Calculated properties

formula & symmetry & case & method & remark & result \\
\hline
(110) SrTiO$_3$/SrHfO$_3$ perovskite SL & - & 2 and 2 cation planes in turn, stress-free, space group Pc, pseudocubic axes a ≤ b & DFT-LDA & not checked against measurements; the cell is polar, so this may be a frozen ferroelectric's response; omits the quantum motion that keeps real SrTiO3 non-polar & ionic polarization from formal charges 10.8 μC/cm² \\
zincblende GaAs & F$\bar{4}$3m & pair made of Si at the Ga position and a missing Ga atom (SiGa–VGa), charge -2, Cs symmetry, local vibrational mode: the 2nd highest of 3 & PBEsol at r²SCAN's lattice & - & harmonic wavenumber (64-site cell, one k-point) 352 cm-1 \\
aqueous equilibrium [Sb(OH)$_6$]⁻ + C$_3$H$_4$O$_4$ ⇌ [Sb(C$_3$H$_2$O$_4$)(OH)$_4$]⁻ + 2 H$_2$O & - & ligand, in any protonation state: malonate & ωB97M-V/SMD//B3LYP-D4 with 12 explicit outer waters plus a DLPNO-CCSD(T) correction found without them & not checked against measurements, and ωB97M-V/SMD's mean absolute error on binding constants is 2.5 log units & log10 of the equilibrium constant at 25 °C 5.7 \\
MgAl$_2$O$_4$ spinel & Fd$\bar{3}$m & Ag interstitial (Ag$_{i}$) & r²SCAN with HSE06 band edges & a lower state may be missing & zero phonon line (electron capture at charge +2) 5.47 eV; relaxation energy (electron capture at charge +2) 1.11 eV; mean phonon energy (electron capture at charge +2) 81 meV; lower bound on the Huang Rhys factor (electron capture at charge +2) 13.7; classical barrier to nonradiative capture (electron capture at charge +2) 4.26 eV; emission width at 300 K (electron capture at charge +2) 0.74 eV \\
hydrogen adatom on boron-precovered rhodium (211) (10.3 × 10¹⁴ B atoms/cm²) & - & 1.07 nm² cell & RPBE//rev-vdW-DF2 & the same calculation in rev-vdW-DF2 missed its lab check on clean surfaces & formation energy (against H2(g)) -0.55 eV; change in adsorption energy from the clean surface (positive if weaker) -0.12 eV \\
one Ti interstitial in carbon-doped oxide (SiCOH) with one in four bridges being CH$_2$ & - & charge +1, Fermi level at mid-gap, mean over cells' lowest sites & r²SCAN & not checked against measurements; the glass is a bond-switching model & solution energy (against bulk Ti) 1.53 eV; solution energy (against a free Ti atom) -3.11 eV \\
gaseous VCpF & - & name: (cyclopentadienyl)fluorovanadium & ωB97M-V without VV10//ωB97X-D3(BJ) & - & dipole moment 2.75 D \\
a Ga vacancy near the interface of Al2O3 on As-terminated In0.5Ga0.5As(001) & - & 2.4 Å into the In0.5Ga0.5As from interface 1, the upper As-terminated (001) face of In0.5Ga0.5As against Al2O3, at a site bonded to 4 As & HSE & one site in one model; the carrier is trapped on other atoms nearby; this method missed its lab check & isotropic In-115 hyperfine coupling of the atom with the most spin (charge state -2) 4045.9 MHz \\
AlP (F-43m) with O on 3.12% of the P sites (7.6×10²⁰ cm⁻³) & - & periodic array of neutral dopants, at the undoped r2SCAN lattice, site symmetry 3m, no spin-orbit coupling & TASK on r²SCAN geometries & not checked against measurements & magnetic moment per dopant 1 μB; magnetic moment on O 0.04 μB; magnetic moment on O's neighbors 0.22 μB \\
a-Ga-Zn-O (cation ratio Ga:Zn = 2:1) & - & O atom (neighbours Ga at 1.91 Å (which has 4 O), Ga at 1.97 Å (4 O), Ga at 2.09 Å (5 O), Zn at 2.25 Å (4 O); 2.0 Å from the defect) at an O vacancy (charge +2; the missing O was bonded to 2 Ga and 1 Zn; nearest metals Zn at 1.9 Å, Ga at 1.9 Å, Ga at 3.0 Å, Zn at 3.3 Å and Ga at 3.5 Å) & LAK on r²SCAN geometries & such values missed their lab check; a learned potential made the glass & quadrupole coupling C_Q of ¹⁷O -2.98 MHz; field-gradient asymmetry η 0.28 \\
Si-I & - & pair made of a substitutional Zn atom and the Cr interstitial (Zn$_{Si}$–Cr$_{i}$), net spin 3 μB at charge +1 and 4 μB at charge 0 & DD-r²SCAN + one-dimensional multiphonon theory with HSE06 coupling & other routes probably dominate; depends on where the coupling is taken; such values missed their lab check badly, and real capture can be far faster & direct multiphonon capture cross-section at 300 K (hole capture at charge 0) 6.3e-20 cm² \\
Al$_8$Mo$_3$ & C2/m & pair made of the N interstitial and a missing Al atom (N$_{i}$–v$_{Al}$), vacancy on the 4i Al site whose nearest neighbor is Al at 2.68 Å, cell with β = 101° & r²SCAN & not checked against measurements & formation energy relative to that of N's most stable site (extreme Al-rich limit, where a native defect costs no energy) 2.39 eV; formation energy relative to that of N's most stable site (extreme Mo-rich limit, where a native defect costs no energy) 1.05 eV; formation energy relative to that of N's most stable site (chemical potentials midway between their two extremes) 1.57 eV \\